| formula | symmetry | case | functional | remark | result | expt. |
|---|---|---|---|---|---|---|
| LaSr2Te3 | No. 164 | (11-20) slab, 9.2 Å film | PET-MAD-S 1.6 (machine-learned potential) | - | surface energy 0.67 J/m² | - |
| O8Ti3W | No. 71 | (010) slab, 9.8 Å film | HSE12s | - | largest local spin magnetic moment μ_spin 0.644 Bohr magnetons | - |
| Ag3InPd3Sb | No. 44 | - | optB86b-vdW | doubtful: it includes the strain energy of another functional's geometry | alloy formation enthalpy from the I4/mmm parent compounds Ag6InSb and Pd6InSb -61.16 meV atom⁻¹ | - |
| Ag3Zn4Al4 | P-1 | - | HSE | - | N(E) within ~0.4 eV of E_F 0.257 states/eV per atom | - |
| B5N2P2As | I-4m2 | - | PET-OMAD-S (machine-learned potential) | - | bulk elastic modulus 199 GPa | - |
| c-Zr3N4 | I-43d | Fe substituting for Zr, 1 in 12 | HSE | doubtful: the moment doesn't fit the electron count, so bands are partly filled on this k-mesh | calculated widest gap in the density of states around E_F 0.340 eV; calculated ε(lowest unoccupied) − ε(highest occupied) 0.000 eV; net spin magnetisation per cell 4.25 Bohr magnetons; largest local spin magnetic moment μ_spin 3.694 Bohr magnetons | undoped Zr3N4 (cubic Th3P4 type, I-43d): band gap 1.6 eV (direct; spectroscopy combined with theory, soft X-ray spectroscopy) |
| YScN2 | I41/amd | (110) surface, 9.9 Å film | r²SCAN+D3(BJ)-ATM | - | ionization potential 3.21 eV | - |
| ZrTa2Ir2Ga2 | R-3m | (10-11) surface, 11.1 Å film | HISS | - | calculated energy gap 0.00 eV | - |